Computed values

SrCu4P3 (space group P4/mmm, tetragonal); r²SCAN; atomic volume: 15 Å³/atom
Ga15WSe40 (space group P1, triclinic); HISS; calculated electronic band gap at the HISS level: 1.70 eV
Pr6GeN4 (space group Cmcm, orthorhombic); a learned potential, on slabs that it relaxed and DFT didn't; weighted surface energy ⟨γ⟩ from the Wulff construction (slabs optimised with an ML potential, not with DFT): 1.18 J m⁻²; surface area share of the dominant form in the equilibrium morphology (slabs relaxed by ML potential, not DFT): 38 %; equilibrium crystal shape (ECS) flatness (slabs relaxed by ML potential, not DFT): 1.037; elongation of the Wulff polyhedron based on surface slabs relaxed by a machine-learned force field instead of DFT: 1.14; sphericity of the equilibrium crystal shape from slabs relaxed with a machine-learning potential rather than DFT: 0.92
cubic BaZrO3, Cl interstitial; the study of a defect (r2SCAN, against HSE06's band edges); ΔEf of the defect at midgap under optimal growth conditions for its formation: 5.19 eV